Calculated properties

According to SevenNet-l3i5 (machine-learned potential), Nb2CB (R-3m) (remark: without LO-TO splitting) has a highest Γ-point phonon frequency of 696 cm⁻¹.

At the PBE+U level, FeCoGeO4 (Pnma) shows an average volume per atom of 11.7 Å³ per atom.